First-principles data

Formula & Space group & Theory & Computed E_g [eV] \\
\hline
PbIn2ThTe4 & No. 10 & HSE06 & 0.63 \\
Fr2TlF3 & Cmcm & HSE06 & 3.57 \\
Ba5Zn5In & No. 187 & r²SCAN & 0.00 \\
Mg2PdSn & No. 123 & HSE06 & 0.00 \\
Fe4NiIrSi2 & No. 115 & r²SCAN & 0.00 \\
Cs2CuPuI6 & No. 12 & r2SCAN+U & 1.28 \\
LiWSb2O8 & No. 65 & HSE06 & 0.30 \\
AuGaTe4 & No. 12 & r2SCAN+rVV10 & 0.00 \\
CoTa2F12 & No. 2 & HSE06 & 5.08 \\
C12H12Br2CdN2O2 & No. 2 & HSE06 & 3.48 \\
YRuPO & P4/nmm & HSE06 & 0.00 \\
Sr2Pd3ZnSb4 & No. 115 & HSE06 & 0.00 \\